We ran WC on Sr2RuAuZn6 (C2/m, #12) and found that its mean density of states in a window of roughly ±0.2 eV centred on EF is 0.472 states/eV per atom.

We ran optPBE-vdW on Mg5Zn3 (Cmmm) (on the lattice of Mg5Au3) and found that its mean density of states in a window of roughly ±0.2 eV centred on EF is 0.361 states/eV per atom.

When L1₂-ordered Pt3Ag is calculated with SCAN (remark: doubtful), the mean density of states in a window of roughly ±0.2 eV centred on EF is 0.860 states/eV per atom.

When Mn3Fe2Pt (P3m1, #156) is calculated with OFR2 (remark: not the ground state), the mean density of states in a window of roughly ±0.2 eV centred on EF is 0.981 states/eV per atom, the spin polarization near the Fermi level is -55.94 % and the maximum atom-resolved spin moment is 3.590 μ_B.

We ran DFT-LDA on Hf2TiSe6 (C2/m) (-0.5% uniaxial strain along [010]) and found that its mean density of states in a window of roughly ±0.2 eV centred on EF is 0.124 states/eV per atom.

When NbSi3C4 (Amm2, #38) (6 GPa) is calculated with HSE06 hybrid DFT, the mean density of states in a window of roughly ±0.2 eV centred on EF is 0.198 states/eV per atom.

When Hf3ZrC3N (Amm2, #38) is calculated with MN12-SX, the mean density of states in a window of roughly ±0.2 eV centred on EF is 0.130 states/eV per atom.

We ran DFT (PBEsol) on LaFeIrGa2 (I-4m2, #119) and found that its mean density of states in a window of roughly ±0.2 eV centred on EF is 1.016 states/eV per atom, its spin polarization near the Fermi level is -43.70 % and its maximum atom-resolved spin moment is 2.084 μ_B.

When Ru3Ni2 (R-3m, #166) (at the lattice parameters of Co3Ni2) is calculated with SCAN+rVV10, the mean density of states in a window of roughly ±0.2 eV centred on EF is 1.024 states/eV per atom, the spin polarization near the Fermi level is -23.24 % and the maximum atom-resolved spin moment is 0.470 μ_B.

When HfCuPb (P63/mmc, #194) is calculated with r2SCAN+rVV10 (remark: doubtful), the mean density of states in a window of roughly ±0.2 eV centred on EF is 0.332 states/eV per atom.

We ran r2SCAN meta-GGA on V5Se4 (I4/m, #87) (+1.5% [100] uniaxial strain) and found that its mean density of states in a window of roughly ±0.2 eV centred on EF is 0.695 states/eV per atom, its energy difference ΔE with respect to the unstrained lattice is 1.305 meV atom⁻¹ and its tension-positive uniaxial stress is 1.838 GPa.

When Hf3SiO (Cmcm, #63) (3 GPa) is calculated with r2SCAN meta-GGA, the mean density of states in a window of roughly ±0.2 eV centred on EF is 0.261 states/eV per atom.

We ran HSE03 on NbMo3 (Immm, #71) and found that its mean density of states in a window of roughly ±0.2 eV centred on EF is 0.411 states/eV per atom.

We ran HSE12s on Ru (Fm-3m, #225) and found that its mean density of states in a window of roughly ±0.2 eV centred on EF is 0.809 states/eV per atom and its average electron speed at the Fermi level is 9.968 10⁵ m/s.

When CsKBi3 (Fmmm, #69) is calculated with r2SCAN+rVV10, the mean density of states in a window of roughly ±0.2 eV centred on EF is 0.220 states/eV per atom.

We ran DFT-LDA on B2 AgSc (Pm-3m, #221) (biaxially strained by +1% in the (001) plane) and found that its mean density of states in a window of roughly ±0.2 eV centred on EF is 0.878 states/eV per atom, its average electron speed at the Fermi level is 4.268 10⁵ m/s, its energy difference ΔE with respect to the unstrained lattice is 0.715 meV atom⁻¹ and its average in-plane stress (tensile positive) is 0.824 GPa.

We ran DFT (PBEsol) on LiScPdNi (F-43m, #216) (at the lattice parameters of MgScPdNi) and found that its mean density of states in a window of roughly ±0.2 eV centred on EF is 0.537 states/eV per atom, its average electron speed at the Fermi level is 4.697 10⁵ m/s and its maximum atom-resolved spin moment is 0.000 μ_B.

We ran DFT (PBEsol) on Ti3Nb (Pmmn, #59) and found that its mean density of states in a window of roughly ±0.2 eV centred on EF is 1.288 states/eV per atom.

We ran GFN1-xTB (tight binding) on Zr3Se2 (I4/mmm, #139) (1.5 GPa) and found that its mean density of states in a window of roughly ±0.2 eV centred on EF is 3.148 states/eV per atom.

We ran PBEsol+SOC on NbNi3 (P63/mmc, #194) and found that its mean density of states in a window of roughly ±0.2 eV centred on EF is 0.569 states/eV per atom.

When Hf3V (Cmcm, #63) is calculated with DFT (PBEsol), the mean density of states in a window of roughly ±0.2 eV centred on EF is 1.205 states/eV per atom.

When Y2Pd5PtSi (Cm, #8) is calculated with r2SCAN meta-GGA, the mean density of states in a window of roughly ±0.2 eV centred on EF is 0.311 states/eV per atom.

When Y3Ru2Au (P4/mmm, #123) is calculated with SG4, the mean density of states in a window of roughly ±0.2 eV centred on EF is 0.518 states/eV per atom, the Hill-averaged shear modulus GH is 45.03 GPa, the polycrystalline Young's modulus (Hill) is 119.2 GPa, the C11 is 195.8 GPa, the C12 is 54.29 GPa and the C13 is 89.52 GPa.

We ran r2SCAN meta-GGA on L12 TiPd3 (Pm-3m, #221) ((111) biaxial strain, ε∥ = -3%, ε⊥ = 0) and found that its mean density of states in a window of roughly ±0.2 eV centred on EF is 0.429 states/eV per atom, its average electron speed at the Fermi level is 2.499 10⁵ m/s, its energy difference ΔE with respect to the unstrained lattice is 45.26 meV atom⁻¹ and its average in-plane stress (tensile positive) is -17.53 GPa.